compound  space group  theory  result
TlPb2LaSe4  P2/m  r2SCAN+rVV10  shortest La–Se distance 3.00 Å; shortest Pb–Se distance 3.02 Å; shortest Tl–Se distance 3.14 Å
KMnZrSe3  Cmcm  r2SCAN+rVV10  shortest Mn–Se distance 2.45 Å; shortest Zr–Se distance 2.75 Å; shortest K–Se distance 3.26 Å
Sr5AgIn4  P4/mmm  r2SCAN meta-GGA  shortest Sr–Ag distance 3.44 Å; shortest Sr–In distance 3.49 Å
TbDyAg2S4  Cmm2  r2SCAN meta-GGA  shortest Ag–S distance 2.60 Å; shortest Dy–S distance 2.75 Å; shortest Tb–S distance 2.76 Å
La2ZnIn3  Fmmm  r2SCAN meta-GGA  shortest Zn–In distance 2.71 Å; shortest La–In distance 3.41 Å
Sc3NiRu2Ga3  P-62m  r2SCAN meta-GGA  shortest Ni–Ga distance 2.49 Å; shortest Ru–Ga distance 2.65 Å; shortest Sc–Ru distance 2.74 Å
IrCu7Zn3  Cm  r2SCAN meta-GGA  shortest Cu–Zn distance 2.41 Å; shortest Cu–Cu distance 2.43 Å; shortest Ir–Zn distance 2.55 Å
CuZn2Ga  Cmcm  r2SCAN meta-GGA  shortest Cu–Ga distance 2.41 Å; shortest Cu–Zn distance 2.51 Å
Y2Pd2Pt4Si  I4/mmm  r2SCAN meta-GGA  shortest Pt–Si distance 2.31 Å; shortest Pd–Si distance 2.33 Å; shortest Y–Pt distance 3.04 Å
Tl3Fe2I8  P1  r2SCAN+U+rVV10  shortest Fe–I distance 2.53 Å; shortest Tl–I distance 3.30 Å
SeF  P1  r2SCAN+rVV10  shortest Se–F distance 1.72 Å; shortest Se–Se distance 2.32 Å
Ag2CuAuO4  Immm  r2SCAN+rVV10  shortest Cu–O distance 1.82 Å; shortest Au–O distance 1.99 Å; shortest Ag–O distance 2.06 Å
Cs3CuF7  P4/mbm  r2SCAN meta-GGA  shortest Cu–F distance 1.77 Å; shortest Cs–F distance 2.97 Å
Li2MnHfO4  I-4m2  r2SCAN+U  shortest Hf–O distance 2.07 Å; shortest Li–O distance 2.10 Å; shortest Mn–O distance 2.12 Å
MgPt2Si2  C2/m  r2SCAN meta-GGA  shortest Si–Si distance 2.41 Å; shortest Pt–Si distance 2.44 Å; shortest Mg–Pt distance 2.80 Å
La8CoGa2  C2/m  r2SCAN meta-GGA  shortest La–Co distance 2.98 Å; shortest La–Ga distance 3.18 Å
CaFeInO4  Cmcm  r2SCAN+U  shortest Fe–O distance 1.87 Å; shortest In–O distance 2.04 Å; shortest Ca–O distance 2.34 Å
Na2CuU2S6  C2/c  r2SCAN meta-GGA  shortest Cu–S distance 2.35 Å; shortest U–S distance 2.60 Å; shortest Na–S distance 2.81 Å
La2CoSi3  P6/mmm  r2SCAN meta-GGA  shortest Co–Si distance 2.29 Å; shortest La–Si distance 3.20 Å
Mg2Ni5Si4  Fmmm  r2SCAN meta-GGA  shortest Ni–Si distance 2.25 Å; shortest Mg–Si distance 2.85 Å
CsPuMo2O8  P-3m1  r2SCAN+U  shortest Mo–O distance 1.72 Å; shortest Pu–O distance 2.34 Å; shortest Cs–O distance 3.25 Å
Ta6Nb5  C2/m  r2SCAN meta-GGA  shortest Nb–Nb distance 2.80 Å; shortest Ta–Nb distance 2.83 Å; shortest Ta–Ta distance 2.83 Å
Ag3Sn4Se8  C2/m  r2SCAN+rVV10  shortest Sn–Se distance 2.69 Å; shortest Ag–Se distance 2.78 Å
Hf4V2In5  P2/m  r2SCAN meta-GGA  shortest V–V distance 2.51 Å; shortest Hf–V distance 2.79 Å; shortest V–In distance 2.90 Å; shortest In–In distance 3.04 Å
CeMgN2  Pnma  r2SCAN meta-GGA  shortest Mg–N distance 2.14 Å; shortest Ce–N distance 2.36 Å
LaPuCd2Sb2O2  P4mm  r2SCAN meta-GGA  shortest Pu–O distance 2.37 Å; shortest La–O distance 2.45 Å; shortest Cd–Sb distance 2.89 Å
Ba5Sr7Ca  C2/m  r2SCAN meta-GGA  shortest Ba–Sr distance 4.12 Å; shortest Sr–Sr distance 4.18 Å; shortest Sr–Ca distance 4.24 Å; shortest Ba–Ba distance 4.27 Å
C16H10F8I2O3S  P-1  r2SCAN+rVV10  shortest C–I distance 2.07 Å
BaVSe3  Cmc21  r2SCAN+rVV10  shortest V–Se distance 2.28 Å; shortest Ba–Se distance 3.43 Å
C6H16CaN14O10  P-1  r2SCAN+rVV10  shortest O–H distance 0.97 Å; shortest N–N distance 1.28 Å; shortest C–N distance 1.31 Å; shortest C–O distance 1.34 Å; shortest Ca–O distance 2.31 Å
In5Sn2Bi4  P2/m  r2SCAN+rVV10  shortest In–Sn distance 2.93 Å; shortest In–In distance 2.94 Å; shortest In–Bi distance 3.14 Å
Ag3SiS4  Pmn21  r2SCAN meta-GGA  shortest Si–S distance 2.12 Å; shortest Ag–S distance 2.49 Å